First-principles data

DFT-r2SCAN gives migration of the Fe interstitial in titanium disilicide (TiSi2) (Fddd) (lattice parameters a < b < c) a Bader charge of Fe (in the lowest state) of -1.82 e, a magnetic moment of Fe (in the lowest state) of 0.0 μB, a relaxation volume (in the lowest state) of 16.7 Å³, a shortest Fe-Si distance (in the lowest state) of 2.06 Å and a shortest Fe-Ti distance (in the lowest state) of 2.49 Å.
DFT-r2SCAN predicts that vacancy-mediated migration of Fe in nickel monoaluminide (NiAl) (Pm-3m) (Ni-site substitutional–vacancy pair, vacancy also on the Ni site) has a Bader charge of Fe (in the lowest state) of -2.11 e, a magnetic moment of Fe (in the lowest state) of 1.45 μB, a relaxation volume (in the lowest state) of -2.2 Å³, a shortest Fe-Al distance (in the lowest state) of 2.47 Å and a shortest Fe-Ni distance (in the lowest state) of 2.87 Å.
r2SCAN on r2SCAN+rVV10 geometries gives a Fe atom (in C4FeO4; bonded to 4 C, and to 3 Cu of the surface) of reacted Fe(CO)5 (split into C4FeO4 (on Cu) and CO (on Cu)) on bare Cu(111) slab (coverage = 1.14/nm2) (remark: other products may be lower) a Bader charge of Fe (ground state) of 0.60 e, a Bader charge of Fe (with the core hole, counting its charge) of 0.49 e and an adsorbate's gain of Bader electrons with the core hole (which overstates the charge transfer) of 0.91.
r2SCAN+rVV10 predicts that single iron adatom on suspended monolayer HfSe2 (1T polytype) without defects (relaxed adsorption geometry) has a Bader charge of Fe of 0.42 e, a Hirshfeld moment of Fe of 2.62 μB, a net spin moment of 2 μB, a shortest Fe-Se distance of 2.33 Å and a shortest Fe-Hf distance of 2.85 Å.
DFT-r2SCAN gives iron on a niobium site at a coherent twin boundary (CTB) on (112) in columbium (Nb) (Im-3m) (with an in-plane translation away from the ideal structure) a Bader charge of Fe (on the site nearest the fault plane) of -0.65 e, a distance from Fe to its nearest atom (on the site nearest the fault plane) of 2.76 Å, a Bader charge of Fe (far from the fault) of -0.73 e, a distance from Fe to its nearest atom (far from the fault) of 2.786 Å and a relaxation volume (far from the fault) of -6.8 Å³.
DFT-r2SCAN predicts that Fe_Zn at the PSF on the (11-20) plane in zinc monoxide (ZnO) (P63mc) (1/2[1-101] shift, net charge +1 in units of the elementary charge) has a Bader charge of Fe (on the site nearest the fault plane) of 1.73 e, a distance from Fe to its nearest atom (on the site nearest the fault plane) of 1.887 Å, a Bader charge of Fe (far from the fault) of 1.74 e and a distance from Fe to its nearest atom (far from the fault) of 1.9 Å.
DFT-r2SCAN gives Fe on Al's site at the antiphase boundary on (112) in RuAl (Pm-3m) (with a shift of 1/2[11-1], after sliding sideways from the ideal structure) a Bader charge of Fe (on the site nearest the fault plane) of 0.15 e, a distance from Fe to its nearest atom (on the site nearest the fault plane) of 2.517 Å, a Bader charge of Fe (far from the fault) of 0.54 e, a distance from Fe to its nearest atom (far from the fault) of 2.559 Å and a relaxation volume (far from the fault) of -1.0 Å³.
r2SCAN+rVV10 predicts that one Fe atom on a substrate-free 1T-PtSe2 single layer with an isolated Se vacancy in the upper atomic plane of Se (initial adsorption site, atom arriving from below) has a Bader charge of Fe of 0.94 e, a Hirshfeld moment of Fe of 3.25 μB, a net spin moment of 4 μB, a shortest Fe-Se distance of 2.32 Å and a shortest Fe-Pt distance of 2.46 Å.